Computed values

At the SevenNet-0 (machine-learned potential) level, Ag3AuSr4 (Pmm2) (on the lattice of Sr4AuZn3) shows a Hill shear modulus of 10.23 GPa, a VRH-averaged elastic modulus E of 27.50 GPa, a Poisson's ratio (Voigt–Reuss–Hill average) of 0.344, a polycrystalline longitudinal sound velocity of 2.740 km s⁻¹, an aggregate shear-wave velocity VS of 1.337 km s⁻¹ and a Debye temperature from elastic wave velocities of 141.4 K. According to DFT-r2SCAN, HfP4Ti2 (Immm) has a D(E) averaged from about 0.2 eV below to about 0.2 eV above EF of 0.421 states/eV per atom. According to WC, Fe5CoGa2 (Pbam) (remark: doubtful: it includes the strain energy of another functional's geometry) has a formation energy of -0.1 eV atom⁻¹. At the HLE16 level, Cl5Cs2Tl (I4mm) (-0.75% uniaxial strain along [110]) shows a mh* (harmonic average over directions) of 3.536 mₑ.